{"compound": "Rh3Ga", "space_group": "Pm-3m", "system": "(311) surface, 11.4 Å thick film", "method": "AM05", "electron work function [eV]": 4.6}
{"compound": "TaNb2Al9", "space_group": "C2/m", "system": "(100) surface, 8.6 Å film", "method": "TASK", "electron work function [eV]": 3.9}
{"compound": "HfCuSi2", "space_group": "P4/nmm", "system": "(100) surface, 3.7 Å thick film", "method": "r²SCAN+SOC", "electron work function [eV]": 4.0}
{"compound": "NbWMo", "space_group": "I4mm", "system": "(100) surface, 11.1 Å film", "method": "N12", "electron work function [eV]": 3.8}
{"compound": "FePt2", "space_group": "I4/mmm", "system": "(001) surface, 5.7 Å film", "method": "HSE12s", "remark": "doubtful", "electron work function [eV]": 5.2}
{"compound": "HfPd2In", "space_group": "P4/mmm", "system": "(110) surface, 7.1 Å thick film", "method": "HSE06", "electron work function [eV]": 4.3}
{"compound": "Mg3Zn2In", "space_group": "P4/mmm", "system": "(110) surface, 4.6 Å film", "method": "r²SCAN+SOC", "electron work function [eV]": 3.9}
{"compound": "Rh2CoAl", "system": "(11-20)-oriented slab, thickness ≈ 8 Å, Ni substituted for the outermost Al", "method": "HSE06", "remark": "doubtful", "electron work function [eV]": 4.3}
{"compound": "Sc8InS4", "space_group": "I4/m", "system": "(101) surface, 10.3 Å thick film", "method": "r²SCAN", "electron work function [eV]": 3.3}
{"compound": "Ti4IrAu", "space_group": "P4/mmm", "system": "(101) surface, 11.6 Å thick film", "method": "HSE06", "electron work function [eV]": 3.2}
{"compound": "TaW5", "space_group": "C2/m", "system": "(110) surface, 12.0 Å film", "method": "r²SCAN+SOC", "electron work function [eV]": 4.1}
{"compound": "Hf2Si (dihafnium silicide)", "system": "(10-10)-oriented slab, thickness ≈ 12 Å, Zr substituted for the outermost Hf", "method": "PBEsol", "electron work function [eV]": 3.8}